monoclinic Ca₂LaYTe₄ (P2/m, no. 10) was studied in r²SCAN+rVV10, where its EFG Vzz (La) equals -0.66 ×10²¹ V/m², its lanthanum electric field gradient (EFG) asymmetry parameter equals 0.29, its magnitude of CQ(La) equals 3.31 MHz, its highest ν_NQR(La) equals 0.703 MHz, its EFG Vzz (Y) equals -0.63 ×10²¹ V/m² and its yttrium electric field gradient (EFG) asymmetry parameter equals 0.48.
Within r²SCAN, monoclinic YSbO₄ (C2/c, no. 15) is found to have an Y 4d orbital occupancy per atom of 1.1, a mean energy of the filled yttrium 4d states measured from the valence band edge of -2.58 eV, a Sb 5s orbital occupancy per atom of 0.7, a mean energy of the filled antimony 5s states measured from the valence band edge of -7.71 eV, a Sb 5p orbital occupancy per atom of 1.1 and a mean energy of the filled antimony 5p states measured from the valence band edge of -4.41 eV.